First-principles data

compound & case & functional & remark & result \\
\hline
antipolar Pbca HfO2 (001) slab in vacuum (6 cation layers) & indexed on a 10.0 × 5.2 × 5.0 Å cell, bare, doped with 2 Y for Hf and 1 O vacancy per 52 Å² cell, dopants in the middle layers & one-shot HSE06 on r2SCAN+rVV10 orbitals and geometries & not checked against measurements; includes a rearrangement of a face & energy to dissolve bixbyite Y2O3 in the host and precipitate monoclinic HfO2 0.319 eV per Y \\
free-standing (001) slab of polar orthorhombic (Pca21) ZrO2 with 6 cation layers & polar axis c, 1×2 cell, with 2 × (OH⁻ added on the positive face and H⁺ added on the negative face), doped with 1 Y for Zr and 1 interstitial H per 53 Å² cell, dopants in the outermost cation layer at the polarization's negative face & PBEsol on r2SCAN+rVV10 geometries & not checked against measurements & dissolution energy of bixbyite Y2O3 and H2O in the host, releasing monoclinic ZrO2 -1.417 eV per Y \\
unsupported (101) nanosheet comprising 6 cationic layers of t-Hf0.5Zr0.5O2 (P42/nmc) & indexed on a 3.6 × 3.6 × 5.2 Å cell, Hf and Zr in alternate planes, 1×2 cell, bare, doped with 2 Y for Hf and 1 O vacancy per 90 Å² cell, dopants in the second cation layer at the face with the lower vacuum level before doping & r2SCAN+rVV10 & not checked against measurements & energy to dissolve bixbyite Y2O3 in the host and precipitate monoclinic HfO2 -0.685 eV per Y; Δ(ΔE_vac) on doping (higher minus lower vacuum-level face of the undoped film) 0.31 eV \\
free-standing (110)-cut membrane of rutile-structured GeO2 (P42/mnm) comprising 6 cationic layers & 2×1 cell, bare, doped with 2 Y for Ge and 1 O vacancy per 36 Å² cell, dopants in the middle layers & one-shot HSE06 on r2SCAN+rVV10 orbitals and geometries & not checked against measurements & solution energy (taking up bixbyite Y2O3 and giving off rutile GeO2) 1.106 eV per Y \\
6-cation-layer free-standing (10-10) slab of hexagonal wurtzite AlN (P63mc) & 3×2 cell, bare, doped with 1 Y for Al per 92 Å² cell, dopants in the outermost cation layer & one-shot HSE06 on r2SCAN+rVV10 orbitals and geometries & not checked against measurements & solution energy (taking up rock-salt YN and giving off wurtzite AlN) -0.185 eV per Y \\